With HSE06, we obtain for MgTi2Rh3 (P4/mmm) a formation energy of -0.97 eV per atom.

With SevenNet-l3i5 (machine-learned potential), we obtain for MgTaIr2 (P4/mmm) an elastic constant C44 of 56.32 GPa, a Poisson's ratio (Hill average) of 0.336, a longitudinal speed of sound in a polycrystal of 3.963 km/s, a transverse speed of sound in a polycrystal of 1.972 km/s and an elastic Debye temperature of 259.5 K.

Calculations on chalcopyrite-type CuPN2 (biaxial ε∥ = -0.8%, (110) plane) with LDA yield a volume of 9.2 Å³ per atom.

Calculations on Be3ZnSeTe3 (R3m) with PBEsol yield a volume of 22.2 Å³ per atom.